According to DFT (PBEsol), a neutral Nb-on-Mo antisite defect in orthorhombic Mo2NbSi6 (C222, no. 21) (36 atoms per supercell) has a density of states within about 0.4 eV of the Fermi level of 0.288 states/eV per atom.

At the DFT (r2SCAN) level, cubic PuRu (Pm-3m, no. 221) (remark: doubtful) shows a net moment of 2.17 μB per atom.

At the r2SCAN+rVV10 level, a monoclinic AsS5Sc6(010) slab (C2/m, no. 12) (d_slab = 16.5 Å) shows a work function of 2.93 eV.

According to PET-MAD-S 1.6 (machine-learned potential), cubic AlPtRuZn (F-43m, no. 216) has an energy of formation of -0.68 eV per atom.

According to DFT (PBEsol), Ga substituting for Si (site 4 of 4) in Sn4Si4CGe7 (P1) (1 in 8) has a substitution energy of -0.04 eV.

At the hybrid DFT (HSE06) level, a tetragonal Fe4NiPt5(110) slab (P4/mmm, no. 123) (d_slab = 7.6 Å) (remark: doubtful: the cells may be in different spin or electronic states, so their differences needn't come from the stated change) shows a largest spin moment on one atom of 3.586 μB.

At the optB88-vdW level, Ca2Pd6Sb3 (P-62m) shows a density of states within about 0.4 eV of the Fermi level of 0.397 states/eV per atom.

At the v2-sregTM level, rhombohedral Cu5Mo (R32, no. 155) shows a net moment of 0.20 μB per atom.